DFT results

orthorhombic AlSi2C2N in Pmn21 / r2SCAN / magnetization M: 0.00 Bohr magnetons per atom
orthorhombic VTiSbO6 in Pca21 / r2SCAN+U / volume per atom: 10.7 A^3/atom
orthorhombic cesium lanthanum ruthenium arsenide CsLaRu4As4 in Cmmm / r2SCAN / formation energy: -0.58 eV per atom
CuSc5S8 in F-43m / DD-r2SCANH with spin-orbit coupling / DD-r2SCANH minimum direct gap minus fundamental gap: 0.00 eV